PBEsol on r2SCAN+rVV10 geometries predicts that O-for-N substitution at the (11-20) 180° domain wall of wurtzite-structure AlN (armchair inversion domain boundary, defect charge state +1, one defect per 107 Å² of wall area, wall kept planar as it moves) (remark: not checked against measurements; uncorrected for its images' field, which can attract the wall) has a domain-wall step barrier through the defect, easier direction of 1.799 eV, a barrier to the wall stepping through the defect in the less favourable direction of 1.799 eV, an overall activation energy for the domain wall to cross the defect, easier direction of 1.982 eV and an overall energy barrier for the domain wall to pass the defect, harder direction of 1.982 eV.
ωB97M-V/SMD//B3LYP-D4 gives the aqueous oxidation of the Si-H bond of Si(SiH3)3-H (a cluster model of silicon) by peracetic acid with HF (+3 explicit H2O, [preassociated etchant] = 1 M, one-step oxidation) (remark: this method missed its lab check; probably too high, as this functional overestimates saddles with a long O-O bond) an electronic energy of the transition state relative to the separated reactants (Si-O forms, H-O forms, Si-H breaks, O-O breaks and 4 H transfers) of 98.3 kJ/mol.
harmonic transition-state theory on optB88-vdW//rev-vdW-DF2 predicts that the decomposition SiH2Cl* → SiH2* + Cl* over MnP-structured RhSi (011), Si termination, axes b < a < c (remark: the same calculation in rev-vdW-DF2 missed its lab check on barriers) has a log10 of the forward rate constant in s⁻¹ at 200 °C of 12.1, a log10 of the forward rate constant in s⁻¹ at 300 °C of 12.3, a log10 of the forward rate constant in s⁻¹ at 400 °C of 12.4 and a log10 of the reverse rate constant in s⁻¹ at 300 °C, per site at unit coverages of 9.9.
harmonic transition-state theory on r2SCAN+rVV10//rev-vdW-DF2 gives the reaction Ni(dmap)2* → Ni(CH3N(CH3)CH2C(CH3)O)(dmap)* + H* on Al/Ni-terminated NiAl(110) (dmap: 1-dimethylamino-2-propoxide) (remark: the same calculation in rev-vdW-DF2 missed its lab check on barriers) a log10 of the forward rate constant in s⁻¹ at 200 °C of 0.7, a log10 of the forward rate constant in s⁻¹ at 300 °C of 2.8, a log10 of the forward rate constant in s⁻¹ at 400 °C of 4.3, a log10 of the reverse rate constant in s⁻¹ at 300 °C, per site at unit coverages of -1.0 and a base-10 logarithm of the reactive sticking coefficient at 300 °C of 0.0.
RPBE + dilute-defect thermodynamics predicts that Ni5Al3 in No. 65 (0.2 at.% Ni excess, a < b) (remark: the same calculation in r2SCAN missed its lab check on diffusion in compounds; a lower path may exist) has an effective activation energy for diffusion along b via the Al antisite-vacancy pair at 300 °C (formation + migration) of 3.85 eV, an effective Ea of diffusion by the divacancy mechanism at 300 °C, b direction, sum of formation and migration energies of 3.33 eV and an Ea^eff (Al_i, b axis, 300 °C), formation + migration of 5.20 eV.
harmonic transition-state theory on optB88-vdW//rev-vdW-DF2 gives the reaction Ir(EtCp)(cod)* → Ir(cyclo[CCH2CH2CHCHCH2CH2CH])(EtCp)* + H* on Ir(111) precovered with 5.0 O per nm² (1.61 nm² cell, cod: 1,5-cyclooctadiene) (remark: the same calculation in rev-vdW-DF2 missed its lab check on clean surfaces' barriers; the barrier may be too high, as the path starts above the reactants' lowest state; may be too fast, as any rise to the separated fragments isn't counted) a log10 of the forward rate constant in s⁻¹ at 200 °C of 4.3, a log10 of the forward rate constant in s⁻¹ at 300 °C of 5.9 and a log10 of the forward rate constant in s⁻¹ at 400 °C of 7.0.
B3LYP-D4/C-PCM with no outer waters gives aqueous-phase [SnF(OH)4(H2O)]− (singlet with an octahedral ligand arrangement) a maximum harmonic frequency ω_max of 3815 cm^-1.
transition-state theory on rev-vdW-DF2//r2SCAN+rVV10 gives the reaction Mo(PhEt)2 → Mo(PhEt)* + PhEt* (Mo(PhEt)2 = bis(ethylbenzene)molybdenum) at a full inhibitor layer of ethanol (bound by EtOH → C2H5O* + ½ H2; 5.9 per nm²) on pristine Mo(110) (1.54 nm² surface unit cell, gas-phase pressure of 10 Pa) (remark: not checked against measurements; a by-product's leaving isn't counted; from a constrained structure, not a true saddle; the inhibitors move aside, over an unknown barrier; the top may be a constrained point on the way into the layer; with estimated vibrations) a log₁₀ of the net reaction rate per surface site (s⁻¹) at 150 °C, side reactions ignored of -44.4, a log₁₀ of the net reaction rate per surface site (s⁻¹) at 250 °C, side reactions ignored of -36.1 and a log₁₀ of the net reaction rate per surface site (s⁻¹) at 350 °C, side reactions ignored of -30.4.